Compound; Symmetry; Case; Method; Remark; Result
orthorhombic-I ZrO₂; Pbca; biaxial ε∥ = -1.6%, (001) plane; GGA-PBEsol; -; "elastic strain energy 6.924 meV/atom; half-trace of the in-plane stress tensor (compression negative) -5.801 GPa"
tetragonal CdSe (cadmium selenide); P4₂/mnm; +4.5% equibiaxial strain in (100), other strain components zero; r2SCAN meta-GGA; doubtful: two programs disagree under PBEsol; elastic strain energy 36.58 meV/atom
orthorhombic Ca₃GeO; Imma; ε_[100] = -1%, uniaxial; GGA-PBEsol; -; "elastic strain energy 0.798 meV/atom; uniaxial stress (+ tensile, − compressive) -1.254 GPa"
Bi2TeI; R-3m; -2.4% biaxial strain in the (0001) plane; DFT-LDA; -; "elastic strain energy 6.899 meV/atom; half-trace of the in-plane stress tensor (compression negative) -1.339 GPa"
tetragonal W-Pd-Cu compound WPd₃Cu₂; P4/mmm; biaxial ε∥ = -2%, (001) plane; PET-OMAD-S (machine-learned potential); -; "elastic strain energy 6.999 meV/atom; half-trace of the in-plane stress tensor (compression negative) -4.267 GPa"
tetragonal EuAgTeF; P4/nmm; ε_[110] = +1.5%, uniaxial; MACE-MPA-0 (machine-learned potential); -; "elastic strain energy 0.877 meV/atom; uniaxial stress (+ tensile, − compressive) 0.809 GPa"
orthorhombic Ti-Nb-Co-Al compound Ti₂NbCo₈Al; Fmmm; biaxial ε∥ = -1%, (001) plane; PET-OMAD-S (machine-learned potential); -; "elastic strain energy 2.232 meV/atom; half-trace of the in-plane stress tensor (compression negative) -3.089 GPa"
Sc4Fe; I4/m; +3% uniaxial strain along [001]; PET-OMat-S (machine-learned potential); -; "elastic strain energy 5.275 meV/atom; uniaxial stress (+ tensile, − compressive) 2.696 GPa"
monoclinic TaNbN (tantalum niobium nitride); Cm; +1.5% equibiaxial strain in (001), other strain components zero; r2SCAN meta-GGA; doubtful; elastic strain energy 11.41 meV/atom
Lu3Cu3SeS5; P31m; +1.5% shear strain between [1-100] and [11-20]; SevenNet-0 (machine-learned potential); -; "elastic strain energy 0.490 meV/atom; shear stress σs 0.519 GPa"
monoclinic Ag₂HgPbS₂Te₂; C2; ε_[010] = -1%, uniaxial; MACE-MPA-0 (machine-learned potential); -; "elastic strain energy 0.133 meV/atom; uniaxial stress (+ tensile, − compressive) -0.139 GPa"
monoclinic La₄As₂SSe₂; C2/m; ε_[010] = +2%, uniaxial; CHGNet 0.3.0 (machine-learned potential); -; "elastic strain energy 1.406 meV/atom; uniaxial stress (+ tensile, − compressive) 0.738 GPa"
tetragonal Lu-Mn-Sn compound LuMn₂Sn₂; I4/mmm; biaxial ε∥ = -4.5%, (100) plane; MACE-MPA-0 (machine-learned potential); not the ground state; "elastic strain energy 18.75 meV/atom; half-trace of the in-plane stress tensor (compression negative) -3.052 GPa"
Bi₂O₂ClBr; -; atomically thin sheet, ε_biax = -2% in plane; DFT-LDA; -; "elastic strain energy 8.730 meV/atom; mean in-plane stress (σxx + σyy)/2 (negative in compression) -2.942 N/m"
β-SnS; Cmcm; +3% biaxial strain in the (001) plane; GGA-PBEsol; -; "elastic strain energy 8.480 meV/atom; half-trace of the in-plane stress tensor (compression negative) 1.883 GPa"
monoclinic Ti-Fe-Co compound Ti₁₂FeCo₃; C2/m; biaxial ε∥ = -2%, (001) plane; EAM (force field); -; "elastic strain energy 10.31 meV/atom; half-trace of the in-plane stress tensor (compression negative) -5.306 GPa"
delafossite ScCuO2; R-3m; +3% biaxial strain in the (0001) plane; GGA-PBEsol; -; "elastic strain energy 14.20 meV/atom; half-trace of the in-plane stress tensor (compression negative) 6.260 GPa"
CoRu2Sb; Fm-3m; +3% biaxial strain in the (111) plane; SevenNet-l3i5 (machine-learned potential); -; "elastic strain energy 19.86 meV/atom; half-trace of the in-plane stress tensor (compression negative) 7.083 GPa"
monoclinic Ba₂BiTaO₆; -; ε_[010] = -3%, uniaxial; r2SCAN meta-GGA; -; "elastic strain energy 7.616 meV/atom; uniaxial stress (+ tensile, − compressive) -4.986 GPa"
triclinic C₃H₃N₇O₃; P1̄; biaxial ε∥ = +1.6%, (100) plane; rVV10; -; "elastic strain energy 0.462 meV/atom; half-trace of the in-plane stress tensor (compression negative) 0.400 GPa"
monoclinic BaBiO₃; C2/m; ε_[001] = +3%, uniaxial; r2SCAN meta-GGA; -; "elastic strain energy 7.007 meV/atom; uniaxial stress (+ tensile, − compressive) 4.708 GPa"
rhombohedral Nb-Ni compound Nb₇Ni; R3̄m; ε_[112̄0] = +1%, uniaxial; GFN1-xTB (tight binding); -; "elastic strain energy 0.578 meV/atom; uniaxial stress (+ tensile, − compressive) 0.794 GPa"
tetragonal LaAg₂O₄ (lanthanum silver oxide); I4₁/a; biaxial ε∥ = +1.5%, (001) plane; r2SCAN meta-GGA; -; "elastic strain energy 3.071 meV/atom; half-trace of the in-plane stress tensor (compression negative) 2.592 GPa"
orthorhombic TiRuSi (titanium ruthenium silicide); Pnma; +2% uniaxial deformation along [010], cell otherwise fixed; GGA-PBEsol; -; "elastic strain energy 4.993 meV/atom; uniaxial stress (+ tensile, − compressive) 5.641 GPa"
trigonal BaSi₂; -; ε_[11̄00] = -1%, uniaxial; CHGNet 0.3.0 (machine-learned potential); -; "elastic strain energy 0.165 meV/atom; uniaxial stress (+ tensile, − compressive) -0.197 GPa"
monoclinic Cu₄BeZnGe₂Se₆Te₂; Pm; biaxial ε∥ = +0.8%, (001) plane; GGA-PBEsol; -; "elastic strain energy 0.973 meV/atom; half-trace of the in-plane stress tensor (compression negative) 0.965 GPa"
triclinic Pb₅GeO₈; P1̄; +2% equibiaxial strain in (001), other strain components zero; rev-vdW-DF2; -; "elastic strain energy 5.153 meV/atom; half-trace of the in-plane stress tensor (compression negative) 2.775 GPa"
cubic Pd-In compound Pd₃In; Pm3̄m; ε_[111] = +1.6%, uniaxial; SevenNet-l3i5 (machine-learned potential); -; "elastic strain energy 2.052 meV/atom; uniaxial stress (+ tensile, − compressive) 2.474 GPa"
wurtzite InP; P63mc; +2.25% shear strain between [0001] and [1-100]; OFR2; -; "elastic strain energy 1.031 meV/atom; shear stress σs 0.591 GPa"
TiV3C3; R3m; +1.5% biaxial strain in the (0001) plane; GFN1-xTB (tight binding); -; "elastic strain energy 5.003 meV/atom; half-trace of the in-plane stress tensor (compression negative) 3.422 GPa"
rhombohedral NaAg₂AlCl₆ (sodium silver aluminum chloride); R3; biaxial ε∥ = +0.8%, (101̄0) plane; r2SCAN meta-GGA; -; "elastic strain energy 0.226 meV/atom; half-trace of the in-plane stress tensor (compression negative) 0.340 GPa"
KAuPSe3; C2/m; +2.4% uniaxial strain along [100], other dimensions held; r2SCAN meta-GGA; -; "elastic strain energy 1.120 meV/atom; uniaxial stress (+ tensile, − compressive) 0.575 GPa"